DFT results

Within TASK, N_O point defect close to the interface of amorphous Al2O3 on amorphous InGaZn4O7 (0.0 Å into the amorphous Al2O3 from interface 1, at a site bonded to 2 Al + 2 Zn) (remark: one site in one model; includes a wider rearrangement of the stack; not converged with the cell's size; the same calculation in HSE06 missed its lab check) is found to have an effective correlation energy U (charge +2) of 0.79 eV and an effective correlation energy U (charge +1) of 0.22 eV.